r2SCAN predicts that S segregated to the (21-31) twin boundary of hcp Ru (one solute per 0.93 nm² of GB, occupying the most loosely packed Ru site) (remark: this method missed its lab check) has an E_seg relative to a substitutional site in bulk Ru (negative if bound) of -2.00 eV.